DFT results

C₆F₄I₂ [P2₁/c], P = 2 GPa
functional: HSE12
calculated Eg: 4.41 eV

Au₂BaP₂ [I4/mmm]
functional: r²SCAN
D_calc: 9.267 g/cc
average distance from each atom to its closest neighbor: 2.648 Å
length of lattice vector a: 4.648 Å
⟨dNN⟩ (Au site, 4-fold coordination): 2.681 Å

HgCu₂SiSeTe₃ [Cm], Cm configuration, 50% heteroatomic pairs
functional: PBEsol
DOS near EF (about ±0.4 eV): 0.293 states/eV per atom
E − E(Cm order, 67% unlike pairs): 69.35 meV atom⁻¹

KPbBr3 [R-3c]
functional: r²SCAN
volume: 38.2 Å^3/atom

Sn₂AlZnBa₃ [Imm2]
functional: PET-MAD-S 1.6 (machine-learned potential)
volume: 35.4 Å^3/atom

calcium astatide [P-3m1], (0001) plane strained biaxially by +1%
functional: rev-vdW-DF2
volume: 43.6 Å^3/atom

SbGa₃S₄Te₂ [Cm]
functional: PET-MAD-S 1.6 (machine-learned potential)
remark: without LO-TO splitting
highest Γ-point phonon frequency: 360 1/cm

Au₅PtCoFe [Pmm2]
functional: AM05
remark: doubtful: it includes the strain energy of another functional's geometry
formation energy: 0.12 eV atom⁻¹

FeReGe [P6₃/mmc]
functional: LDA
magnetic moment per atom: 0.63 μB per atom

Pd₆CoFe [P4/mmm]
functional: r²SCAN
C13: 151.9 GPa
C33: 240.3 GPa
C44: 89.02 GPa
largest on-site spin moment: 3.590 μB
orbital magnetic moment of the most magnetic element: 0.053 μB
Hill-averaged Poisson ratio: 0.340

BeHgSiSe4 [I-4]
functional: PBEsol
remark: doubtful
direction-averaged optical dielectric constant: 8.706
n_avg (long-wavelength limit, mean over directions): 2.951

Lu₂S₂Te [Immm]
functional: r²SCAN
calculated Eg: 2.05 eV

Cd₄PbTe₅ [I4/mmm]
functional: PET-MAD-S 1.6 (machine-learned potential)
volume: 29.6 Å^3/atom

AlGaS2Se [Cmc21], +0.8% biaxial strain in the (010) plane
functional: HSE06+D3
volume: 21.1 Å^3/atom

TaAs [Cmcm]
functional: PBEsol
formation energy: -0.53 eV atom⁻¹

zavaritskite (bismuth oxide fluoride)
functional: r²SCAN
calculated min. direct gap: 3.489 eV
expt.: band gap 3.6 eV (matlockite (PbFCl) type)